With DFT (LDA), we obtain for ordered TiIn0.8Al0.2 [P4/mmm] a calculated VBM–CBM gap of 0.00 eV.
With DFT (r2SCAN), we obtain for CmCdO2 [P4/mmm] a volume per atom of 15.2 Å3/atom.
With hybrid DFT (HSE06), we obtain for BaW2O6 [C2/m] a calculated widest gap in the density of states around EF of 2.503 eV and a calculated electronic gap between occupied and empty levels of 2.503 eV.
With r²SCAN+SOC, we obtain for titanium incorporated on the yttrium sublattice (site 2 of 2) in YSi3 [I4/mmm] (dopant: Ti, 25%) an electronic density of states near the Fermi level (within about 0.4 eV) of 0.431 states/eV per atom.
With MACE-MPA-0 (machine-learned potential), we obtain for Cd2HgS2Se [Cmc21] a compression modulus of 46 GPa.
Calculations on Cu substituting for Pb in BaPbHf2O6 [Amm2] (1 in 4) with hybrid DFT (HSE06) yield a calculated widest gap in the density of states around EF of 3.090 eV, a calculated electronic gap between occupied and empty levels of 3.090 eV, a net spin magnetization integrated over the cell of 1 μ_B and a highest spin magnetic moment among all atomic sites of 0.725 μ_B.
With HISS, we obtain for the (11-20) surface of TaNbInC [P-6m2] (7.9 Å film) a calculated VBM–CBM gap of 0.00 eV.
Calculations on SrCa3Pd2Ni2As8 [Cm] with DFT (r2SCAN) yield a density of 5.852 g/cm³, a nearest-neighbor distance averaged over all atoms of 2.598 Å, a lattice parameter a of 8.670 Å, a unit-cell parameter b of 9.031 Å, a lattice parameter c of 8.524 Å and a β (conventional cell) of 104.7 °.
With SOGGA11, we obtain for a neutral sulfur vacancy defect in BaFeS2O8 [P-3] (36-atom supercell, referenced to the pure elements) (remark: doubtful: it includes the strain energy of another functional's geometry) a formation energy E_f of 6.62 eV.
With AM05, we obtain for SrMgZnCuSi2 [C2/m] (remark: doubtful: it includes the strain energy of another functional's geometry) a ΔE_mix vs. P-3m1 SrMgZn2Si2 and P-3m1 SrMgCu2Si2 of -4.103 meV/atom.
Calculations on Ta2W3Mo2 (10-11) [R-3m] (film 11.4 angstroms in thickness) with r²SCAN+SOC yield a surface energy γ of 3.55 J/m^2.
Calculations on Fe substituting for Al in chalcopyrite CuAlS2 [I-42d] (1 in 8) with DFT (r2SCAN) yield a net spin magnetization integrated over the cell of 5.001 μ_B and a highest spin magnetic moment among all atomic sites of 3.606 μ_B.
With DFT (LDA), we obtain for SrAgTeF (100) [P4/nmm] (film 4.3 angstroms in thickness) a conduction band minimum below the vacuum level of 2.92 eV.
With EV93, we obtain for a neutral O vacancy (site 3 of 3) in UCd2O5 [C2/c] (32-atom cell) a calculated widest gap in the density of states around EF of 1.032 eV and a calculated electronic gap between occupied and empty levels of 1.032 eV.
Experiment gives MnAl (τ, P4/mmm) an ordered moment of 1.94 μB (for Mn). Calculations on MnAl [Pm-3m] with DFT (PBEsol) yield an electronic density of states near the Fermi level (within about 0.4 eV) of 0.975 states/eV per atom, a spin polarization near the Fermi level of -76.43 % and a highest spin magnetic moment among all atomic sites of 1.847 μ_B.
With DFT (r2SCAN), we obtain for CrGe [P6/mmm] a lattice parameter a of 4.982 Å, a lattice parameter c of 4.145 Å, a density of 6.967 g/cm³, a nearest-neighbor distance averaged over all atoms of 2.502 Å and a minimum nearest-neighbour distance of 2.491 Å.